{"compound": "Ba2IrGe", "space_group": "R3m", "system": "193Ir Mössbauer spectrum", "method": "r2SCAN+rVV10", "chemical isomer shift of Ir relative to iridium metal [mm/s]": 0.80}
{"compound": "VRu2Ir", "space_group": "Ama2", "system": "193Ir Mössbauer spectrum", "method": "r2SCAN", "chemical isomer shift of Ir relative to iridium metal [mm/s]": 1.22}
{"compound": "YRhIr2B2", "space_group": "Cmmm", "system": "193Ir Mössbauer spectrum", "method": "r2SCAN", "chemical isomer shift of Ir relative to iridium metal [mm/s]": 0.17}
{"compound": "YIr2O6", "space_group": "P-31m, No. 162", "system": "193Ir Mössbauer spectrum", "method": "r2SCAN", "chemical isomer shift of Ir relative to iridium metal [mm/s]": -0.56}